Calculated properties

When an ordered monolayer of the amine C10H6F17N (R-NH2 → RNH2*, R = 1H,1H,2H,2H-perfluorodecyl) on bare Cu(100) (3.16 molecules per nm², 1 per cell) is calculated with r²SCAN+rVV10 on rev-vdW-DF2 geometries (remark: this kind of calculation missed its lab check; such changes were mostly too negative), the ΔΦ is -0.82 eV.

We ran rev-vdW-DF2 on an ordered monolayer of the sulfonic acid C6H6O3S (R-SO3H → RSO3* + ½ H2, R = phenyl) on clean nickel (111) surface (molecules packed at 3.85 per nm², 2 to a cell) (remark: this kind of calculation missed its lab check; such changes were mostly too negative) and found that its ΔΦ is -1.78 eV.

We ran BEEF-vdW on rev-vdW-DF2 geometries on an ordered monolayer of the thiol C2H6S (R-SH → RS* + ½ H2, R = ethyl) on clean RuAl(110) (molecules packed at 5.32 per nm², 2 to a cell) (remark: this kind of calculation missed its lab check; r2SCAN+rVV10's magnetism here may be an artefact; such changes were mostly too negative) and found that its ΔΦ is -1.24 eV.

When an ordered monolayer of the phosphonic acid C8H19O3P (R-PO(OH)2 → RPO3H* + H*, R = octyl, H* on a surface anion) on bare rutile SnO2(110) (3.11 molecules per nm², 2 per cell) is calculated with r²SCAN+rVV10 on rev-vdW-DF2 geometries (remark: this kind of calculation missed its lab check; sensitive to the slab's thickness; such changes were mostly too negative; a proton has passed between the heads, so the equation gives their average form), the surface-dipole contribution to the work function change on coating (vacuum-level step, no band bending) is -1.42 eV.

We ran rev-vdW-DF2 on an ordered monolayer of the alkyne C8H6 (R-C≡CH → RCC* + ½ H2, R = phenyl) on clean cobalt (0001) surface (molecules packed at 4.76 per nm², 2 to a cell) (remark: this kind of calculation missed its lab check; such changes were mostly too negative) and found that its ΔΦ is -1.39 eV.

We ran BEEF-vdW on rev-vdW-DF2 geometries on an ordered monolayer of the carboxylic acid C7HF5O2 (R-COOH → RCOO* + H*, R = pentafluorophenyl, H* on a surface anion) on bare α-Al2O3(0001) (2.56 molecules per nm², 1 per cell) (remark: this kind of calculation missed its lab check; such changes were mostly too negative) and found that its surface-dipole contribution to the work function change on coating (vacuum-level step, no band bending) is 0.19 eV.

We ran BEEF-vdW on rev-vdW-DF2 geometries on an ordered monolayer of the phosphonic acid C11H25O4P (R-PO(OH)2 → RPO3H* + ½ H2, R = 11-hydroxyundecyl) on clean tantalum (110) surface (molecules packed at 5.21 per nm², 2 to a cell) (remark: this kind of calculation missed its lab check; such changes were mostly too negative) and found that its ΔΦ is -1.80 eV.

When an ordered monolayer of the carboxylic acid C9H18O2 (R-COOH → RCOO* + ½ H2, R = octyl) on clean ZrN(100) (molecules packed at 3.82 per nm², 2 to a cell) is calculated with rev-vdW-DF2 (remark: this kind of calculation missed its lab check; such changes were mostly too negative), the ΔΦ is 0.14 eV.

We ran r²SCAN+rVV10 on rev-vdW-DF2 geometries on an ordered monolayer of the thiol C12H26S (R-SH → RS* + ½ H2, R = dodecyl) on clean palladium (111) surface (molecules packed at 4.36 per nm², 2 to a cell) (remark: this kind of calculation missed its lab check; r2SCAN+rVV10's magnetism here may be an artefact; such changes were mostly too negative) and found that its ΔΦ is -1.60 eV.

We ran rev-vdW-DF2 on an ordered monolayer of the amine C8H19N (R-NH2 → RNH2*, R = octyl) on clean NiAl(110) (molecules packed at 3.46 per nm², 2 to a cell) (remark: this kind of calculation missed its lab check; such changes were mostly too negative) and found that its ΔΦ is -2.50 eV.

We ran optB88-vdW on rev-vdW-DF2 geometries on an ordered monolayer of the sulfonic acid C10H5F17O3S (R-SO3H → RSO3* + H*, R = 1H,1H,2H,2H-perfluorodecyl, H* on a surface anion) on unpassivated (110) face of rutile-structured TiO2 (molecules packed at 2.09 per nm², 2 to a cell) (remark: this kind of calculation missed its lab check; sensitive to the slab's thickness; such changes were mostly too negative) and found that its surface-dipole contribution to the work function change on coating (vacuum-level step, no band bending) is -0.08 eV.

We ran BEEF-vdW on rev-vdW-DF2 geometries on an ordered monolayer of the phosphonic acid C12H24F3O3P (R-PO(OH)2 → RPO3H* + ½ H2, R = 12,12,12-trifluorododecyl) on clean iridium (111) surface (molecules packed at 4.49 per nm², 2 to a cell) (remark: this kind of calculation missed its lab check; such changes were mostly too negative) and found that its ΔΦ is -0.17 eV.

When an ordered monolayer of the carboxylic acid C13H10O2 (R-COOH → RCOO* + ½ H2, R = biphenyl-4-yl) on clean aluminum (111) surface (molecules packed at 3.63 per nm², 1 to a cell) is calculated with BEEF-vdW on rev-vdW-DF2 geometries (remark: this kind of calculation missed its lab check; such changes were mostly too negative; a thicker slab binds a little more weakly), the ΔΦ is -1.22 eV.

When an ordered monolayer of the thiol C6H5F9S (R-SH → RS* + H*, R = 1H,1H,2H,2H-perfluorohexyl, H* on a surface anion) on bare monoclinic HfO2(001) substrate (molecules packed at 3.79 per nm², 1 to a cell) is calculated with r²SCAN+rVV10 on rev-vdW-DF2 geometries (remark: this kind of calculation missed its lab check; such changes were mostly too negative; the surface may rebuild to a lower form), the surface-dipole contribution to the work function change on coating (vacuum-level step, no band bending) is 0.38 eV.

We ran optB88-vdW on rev-vdW-DF2 geometries on an ordered monolayer of the carboxylic acid C12H24O3 (R-COOH → RCOO* + H*, R = 11-hydroxyundecyl, H* on a surface anion) on adsorbate-free wurtzite-structure ZnO(10-10) (molecules packed at 2.98 per nm², 1 to a cell) (remark: this kind of calculation missed its lab check; such changes were mostly too negative) and found that its surface-dipole contribution to the work function change on coating (vacuum-level step, no band bending) is -0.69 eV.

When an ordered monolayer of the sulfonic acid C8H18O3S (R-SO3H → RSO3* + H*, R = octyl, H* on a surface anion) on bare GaN(10-10) (2.43 molecules per nm², 2 per cell) is calculated with rev-vdW-DF2 (remark: this kind of calculation missed its lab check; such changes were mostly too negative), the surface-dipole contribution to the work function change on coating (vacuum-level step, no band bending) is -0.11 eV.